According to r2SCAN+rVV10, SbAsTe3 (Pnma) has an electrons per atom (filled shells, Sb 5s) of 1.9, a band centre from the valence band top (filled shells, Sb 5s) of -9.02 eV, an electrons per atom (filled shells, Sb 5p) of 2.8, a band centre from the valence band top (filled shells, Sb 5p) of -3.59 eV, an electrons per atom (filled shells, As 4s) of 1.9 and a band centre from the valence band top (filled shells, As 4s) of -10.50 eV.
According to r2SCAN, Ba2NbOS3 (Immm) has an electrons per atom (filled shells, Ba 5p) of 6.0, a band centre from the Fermi level (filled shells, Ba 5p) of -13.20 eV, an electrons per atom (filled shells, Nb 4d) of 3.2, a band centre from the Fermi level (filled shells, Nb 4d) of -3.82 eV, an electrons per atom (filled shells, O 2p) of 4.9 and a band centre from the Fermi level (filled shells, O 2p) of -4.75 eV.
At the r2SCAN level, Li4P4O8N4H4·4H2O (P-1) shows an electrons per atom (filled shells, P 3p) of 1.2, a band centre from the valence band top (filled shells, P 3p) of -5.99 eV, an electrons per atom (filled shells, O 2p) of 5.1, a band centre from the valence band top (filled shells, O 2p) of -3.29 eV, an electrons per atom (filled shells, N 2p) of 4.5 and a band centre from the valence band top (filled shells, N 2p) of -4.64 eV.
At the r2SCAN level, the Ti-Ni-Pt-Ga compound Ti2NiPtGa2 (P-6m2) shows an electrons per atom (filled shells, Ga 4s) of 1.2, a band centre from the Fermi level (filled shells, Ga 4s) of -7.32 eV, an electrons per atom (filled shells, Ga 4p) of 2.6 and a band centre from the Fermi level (filled shells, Ga 4p) of -3.42 eV.